HSEsol run on hexagonal PdTiSi in No. 189 finished: density of states within about 0.2 eV of the Fermi level = 0.382 states/eV per atom, shear modulus (Hill average) = 86.62 GPa, Young's modulus (Hill average) = 226.1 GPa, energy relative to the Pnma structure = 47.90 meV/atom, Poisson's ratio (Hill average) = 0.305, longitudinal speed of sound in a polycrystal = 6.616 km/s
MACE-MPA-0 (machine-learned potential) run on orthorhombic SnTi₅ in No. 65 finished: bulk modulus = 107 GPa
DFT-HSE06 run on tetragonal Ni₃FeCr₂ in No. 123 finished: calculated band gap = 0.0 eV
DFT-HSE06 run on tetragonal AlCu₂Ti in No. 123 finished: elastic Debye temperature = 494.4 K